AlH(CH3)2 adsorbed on Al-terminated θ-CuAl2(001) precovered with 2.2 Me-amd per nm², 1.83 nm² cell, Me-amd: N,N'-dimethylacetamidinate
functional: optB88-vdW//rev-vdW-DF2
remark: the same calculation in rev-vdW-DF2 missed its lab check on clean surfaces; the layer has a lower arrangement that the search missed
binding energy to the surface (negative if bound): -2.15 eV

one Ne atom on free-standing pristine monolayer InSe
functional: transition-state theory on HSE06-D3(BJ) on r2SCAN+rVV10 geometries
remark: not checked against measurements; rough, by a factor of ten or more; no tunnelling
log10 of the through-sheet barrier-crossing rate (s⁻¹ per pore, from the gas phase at 1 bar, 25 °C): -35.3
log10 of the through-sheet barrier-crossing rate (s⁻¹ per pore, from the gas phase at 1 bar, 400 °C): -12.2

gaseous ZnCl2(SMe2), name: dichloro(dimethyl sulfide)zinc
functional: G0W0@ωB97X-D3(BJ)//ωB97X-D3(BJ)
IE of occupied level 1, numbered from the top with degenerate levels merged: 10.2 eV

cyclo[CH(SiH₂)CHCHCHCH](ads) → cyclo[CH(SiH)CHCHCHCH](ads) + H(ads) over Si-terminated Mo₅Si₃ (110)
functional: r2SCAN+rVV10//rev-vdW-DF2
remark: not checked against measurements
surface reaction energy ΔE, each adsorbate in its own cell: -0.11 eV

the gas-phase ligand exchange SiH2(CH3)2 + BH3 → SiH3CH3 + BH2CH3
functional: r2SCAN-D4//ωB97X-D3(BJ)
remark: not checked against measurements
Δ_rH(298 K): -15.6 kJ/mol

β-gallia in C2/m, substitutional Pd on the Ga site, on the Ga site with 6 O neighbours at a mean 2.00 Å, net spin 1 μB at charge 0 and 2 μB at charge -1
functional: hybrid DFT (HSE06)
remark: such values missed their lab check
E(q = 0, R_eq of q = -1) − E(q = 0, R_eq of q = 0): 1.23 eV
Huang–Rhys S of the final charge state 0 after a vertical transition at the geometry of charge state -1: 23
effective vibrational energy ħΩ of the charge 0 state along the 0/-1 configuration coordinate: 48 meV
E(q = -1, R_eq of q = 0) − E(q = -1, R_eq of q = -1): 1.31 eV
Huang–Rhys S of the final charge state -1 after a vertical transition at the geometry of charge state 0: 27
effective vibrational energy ħΩ of the charge -1 state along the 0/-1 configuration coordinate: 43 meV

aqueous cleavage of the Si-N bond of Si(NH₂)₂(OH)-NH₂ (a cluster model of silicon nitride) by the HO₂⁻ anion with its O-O bond intact, 3 further explicit waters, etchant at 1 mol/L, an alternative to the lowest path found, associative path
functional: ωB97M-V/C-PCM//B3LYP-D4
remark: this method missed its lab check; ωB97M-V's Si-N barriers are far below those from measured etch rates
Gibbs free energy of activation ΔG‡ at 25 °C for the greatest climb from the reactants or any previously reached minimum: 41.7 kJ/mol

SiHCl₃ adsorbed on Si-terminated NbSi₂(10-12) precovered with 11.7 F per nm², 1.53 nm² cell
functional: RPBE//rev-vdW-DF2
remark: the same calculation in rev-vdW-DF2 missed its lab check on clean surfaces; the surface itself rearranges; the layer rearranges into a lower form than its reference; an adsorbed state may be short-lived; may include a further rebuilding of the surface
ΔE_ads relative to the clean surface (positive = weaker adsorption): 0.01 eV

amorphous ternary oxide containing indium and gallium in a mole ratio of 3 to 1, O atom (of a hydroxyl; neighbours In at 2.14 Å (which has 6 O), In at 2.24 Å (6 O); H at 0.982 Å; 0.98 Å from the defect) at interstitial H (charge -1; as a hydroxyl; nearest metals In at 2.6 Å, In at 2.6 Å, In at 2.7 Å, In at 2.7 Å and In at 3.1 Å)
functional: LAK on r2SCAN geometries
remark: such values missed their lab check; a learned potential made the glass; metals trap two of the electrons, and in HSE06 such forms are almost never as stable as charge +1; includes a lasting rearrangement of the glass
¹⁷O quadrupolar coupling constant C_Q: 5.81 MHz
quadrupolar asymmetry parameter η_Q: 0.85

Ti(N(CH3)2)2Cl2 adsorbed on Si-terminated C54-TiSi2(111) precovered with 7.3 CH3 per nm², 1.36 nm² cell
functional: RPBE//rev-vdW-DF2
remark: the same calculation in rev-vdW-DF2 missed its lab check on clean surfaces; the surface itself rearranges; the layer rearranges into a lower form than its reference; an adsorbed state may be short-lived; the layer has a lower arrangement that the search missed; may include a further rebuilding of the surface
binding energy to the surface (negative if bound): 0.33 eV

reconstructed amorphous SiO₂ surface with free OH, with 2.8 HCl/nm² added, recoil ejection of H2O from the surface, kick along the outward normal to the group H2O as a whole, which has no covalent bonds to the surface and whose O lies 0.83 Å below the highest atom, 1.45 nm² cell at 0 K
functional: r2SCAN molecular dynamics
remark: not checked against measurements; a learned potential made the glass
estimated outward kinetic energy of the ejected H₂O after a recoil of 1.697 eV: 0.78 eV

breaking of the silicon-silicon bond in Si(OH)₃-Si(SiH₃)₃ (a molecular model of silicon) by the OH⁻ ion in water, 3 further explicit waters, etchant at 1 mol/L, associative path
functional: ωB97M-V/SMD//B3LYP-D4
remark: this method missed its lab check
ΔE_elec of the reactant complex vs. separated reactants: -103.9 kJ/mol
electronic energy change from the isolated reactants to the first TS (silicon–oxygen bond formation and hydrogen transfer): -46.5 kJ/mol
electronic energy ΔE of the first intermediate (an adduct) with the separated reactants as zero: -80.4 kJ/mol
ΔE‡_elec (separated reactants → TS2, Si–Si bond rupture): -84.0 kJ/mol
relative electronic energy of the second intermediate (bond cleaved, new group at the center, separated reactants set to zero): -140.3 kJ/mol
relative electronic energy of TS3 (H transfer, separated reactants set to zero): -100.6 kJ/mol